Calculated properties

compound; system; functional; remark; equilibrium trap charge state with the Fermi level at Ev of GaAs [e]; q (EF at GaAs CBM) [e]
Ga on As's site near the interface of pseudomorphic Al0.25Ga0.75As on GaAs(001); 4.9 Å into the Al0.25Ga0.75As from interface 1, at a site bonded to 1 Al + 3 Ga; DFT-HSE06; "one site in one model; shallow levels aren't counted"; 1; -2